Br2 I1 Sc1 (space group C2/m, monoclinic), ε_biax = -2.4% in the (001) plane | r²SCAN+D3(BJ) | average volume per atom 32.1 Å3/atom
LaFCl2 (space group R3m), at 8 GPa | DD-PBE0 | theoretical band-gap energy 6.12 eV